Calculated properties

r2SCAN+rVV10 run on La₄Bi₄O₃S₈F (I4̄2m) finished: formation energy from the elements = -2.0 eV per atom
HSEsol run on Rb2AgCuCl6 (I4/mmm) finished: formation energy from the elements = -1.2 eV per atom
DFT-PBE run on CsCaBr₂Cl (Cmcm) finished: formation energy from the elements = -2.1 eV per atom
optB86b-vdW run on CsSnSb (cesium tin antimonide) (P6₃mc) finished: formation energy from the elements = -0.4 eV per atom
rev-vdW-DF2 run on ZrCl (zirconium chloride) (P3̄m1) finished: formation energy from the elements = -1.4 eV per atom [observed: ZrCl (R-3m): formation enthalpy = -63 kcal/mol (single crystal, 298.15 K)]
DFT-r2SCAN run on KSc2F7 (Cmmm) finished: formation energy from the elements = -4.1 eV per atom
DFT-r2SCAN run on Gd3CuO6 (C2/m) finished: formation energy from the elements = -2.9 eV per atom
DFT-PBE run on intermetallic Ce₃Sc₄CuZn₂ (P4/mmm) finished: formation energy from the elements = -0.2 eV per atom
DFT-r2SCAN run on intermetallic ScIr₅Zn₄ (C2/m) finished: formation energy from the elements = -0.4 eV per atom
DFT-r2SCAN run on CsIF₈ (I4mm) finished: formation energy from the elements = -1.8 eV per atom
DFT-r2SCAN run on SrCu2O4 (Fmmm) finished: formation energy from the elements = -1.4 eV per atom
r2SCAN+rVV10 run on CsSiTe₃ (Cc) finished: formation energy from the elements = -0.6 eV per atom